First-principles data

MgZnTe2 (space group P-4m2) by GGA-PBEsol -> lowest ω_opt(Γ) (< 0 if imaginary) 39.35 cm^-1
B2NP (space group P3m1), +1% biaxial strain in the (10-10) plane by GGA-PBEsol (remark: without LO-TO splitting) -> maximum zone-center phonon frequency (no LO-TO splitting) 944 cm^-1
In3GaAlP5 (space group R3m) by r2SCAN+rVV10 (remark: doubtful: it includes the strain energy of another functional's geometry) -> formation energy per atom -0.42 eV/atom
rubidium barium platinum oxide (Rb2BaPtO4) (space group I-4m2), on the lattice of K2BaPtO4 by r²SCAN (remark: without LO-TO splitting) -> maximum zone-center phonon frequency (no LO-TO splitting) 744 cm^-1
CaMgPH (space group R-3m), -1% biaxial strain in the (11-20) plane by GGA-PBEsol -> E(ε) − E(0) 1.213 meV per atom, half-trace of the in-plane stress tensor (compression negative) -1.092 GPa
K2NiF4-type Sr2MnO4 by GGA-PBEsol (remark: not the ground state) -> lowest ω_opt(Γ) (< 0 if imaginary) 128.3 cm^-1
Al4P2AsSb (space group P3m1) by GGA-PBEsol -> calculated minimum direct band gap 0.407 eV
pyrite-type PtSb2, -2.25% biaxial strain in the (001) plane, other dimensions held by HSE -> E(ε) − E(0) 24.06 meV per atom, half-trace of the in-plane stress tensor (compression negative) -8.066 GPa